At the DD-PBE0 on HSE06 geometries level, a substitutional germanium dopant complexed with a substitutional magnesium dopant (Ge_C–Mg_C) in cubic diamond (carbon) (charge +1, spin 1/2, about Cs symmetry, nucleus: Mg with 9 C at 1.83 to 2.12 Å and 1 Ge at 2.25 Å, part of the defect, 1.86 Å from the atom with the most spin) shows a ²⁵Mg NQCC of -11.8 MHz and a Voronoi spin population of the atom of 0.031 electrons.

At the r2SCAN on HSE06 geometries level, substitutional lithium on the magnesium site (Li_Mg) in magnesium oxide (charge 0, spin 1/2, about C4v symmetry, nucleus: Mg with 6 O at 2.06 to 2.14 Å, 2.14 Å from the atom with the most spin, mean of 4 alike) (remark: HSE06, which gave the structure, may spread the hole too far) shows a ²⁵Mg NQCC of 1.24 MHz and a Voronoi spin population of the atom of -0.004 electrons.

According to PBEsol on HSE06 geometries, substitutional magnesium on the hafnium site complexed with an interstitial copper atom (Mg_Hf–Cu_i) in monoclinic hafnium oxide (P2_1/c, #14) (charge +2, spin 1/2, about C1 symmetry, nucleus: Mg with 7 O at 2.02 to 2.44 Å and 1 Cu at 2.49 Å, part of the defect, 2.15 Å from the atom with the most spin) has a ²⁵Mg NQCC of 4.94 MHz and a Voronoi spin population of the atom of -0.001 electrons.

At the r2SCAN on HSE06 geometries level, In on Ga's site next to Mg on Ga's site in wurtzite GaN (P63mc) (charge 0, spin 1/2, about C1 symmetry, nucleus: Mg with 4 N at 2.03 to 2.05 Å, part of the defect, 2.05 Å from the atom with the most spin) (remark: may not be the lowest state of this charge; the cell is far too small for this state; sensitive to the k-mesh) shows a ²⁵Mg NQCC of 2.32 MHz and a Voronoi spin population of the atom of 0.001 electrons.